Computed values

Crystal, Space group, Case, Theory, Result
h-BN, -, Co_{B}, hybrid DFT (HSE06), Co–N nearest-neighbour bond length for charge +1 1.75 Å; Co dopant offset from the lattice site at q = +1 0.99 Å; Co–N nearest-neighbour bond length for charge 0 1.77 Å; Co dopant offset from the lattice site at q = 0 1.03 Å; Co–N nearest-neighbour bond length for charge -1 1.85 Å; Co dopant offset from the lattice site at q = -1 1.17 Å
ordered Sc0.125Al0.875N, Cm, "Co_{i}, atomically ordered alloy", hybrid DFT (HSE06), Co–N nearest-neighbour bond length for charge +3 1.93 Å; Co–N nearest-neighbour bond length for charge +2 1.93 Å; Co–N nearest-neighbour bond length for charge +1 2.00 Å; Co–N nearest-neighbour bond length for charge 0 1.85 Å; Co–N nearest-neighbour bond length for charge -1 1.88 Å